Simulation summary

PBE0-D3(BJ) on r²SCAN+rVV10 geometries gives the reaction Si-O + H2O → Si-OH + H-O of one molecule with one Si-O bond in amorphous-phase Zn₂SiO₄ (one representative site: d(Si–O) = 1.65 Å, attacked Si neighbors 4 O, leaving O neighbors 1 Si + 2 Zn, ∠Si–O–X = 117°, 134° from this bond) (remark: a learned potential made the glass; the highest of 2 saddles) a computed transition-state band gap at Γ of 4.67 eV. r²SCAN+rVV10 predicts that a C atom (bonded to 3 H and O) of intact adsorbed MeOH on clean GaAs(110) (adsorbate coverage of 0.74 per nm²) has an interatomic distance between bonded C and H atoms of 1.09 Å, an interatomic distance between bonded C and O atoms of 1.44 Å and a vertical distance above the highest heavy atom of the adsorbate-free surface of 2.4 Å. ωB97M-V//ωB97X-D3(BJ) gives the gas-phase dissociation SrMe2⁻ → SrMe + CH3⁻ (remark: not checked against measurements) a ΔE_diss(0 K) of 2.62 eV. r²SCAN-D4//ωB97X-D3(BJ) predicts that the gas-phase dissociation EtCOOH → C2H5 + HOCO (parent molecule: propionic acid) (remark: not checked against measurements) has a BDE at 0 K of 3.69 eV.